First-principles data

1. Ti substituting for Si at the asymmetric 82° grain boundary (-1 3 -2)/(-1 0 1) in C54 TiSi2, lowest arrangement found, 2.48 antisite atoms per nm², with a the shortest axis and c the longest: RPBE (remark: not checked against measurements) average ΔE<sub>seg</sub> per antisite with respect to substitution in bulk TiSi<sub>2</sub> (negative values favor segregation) -1.66 eV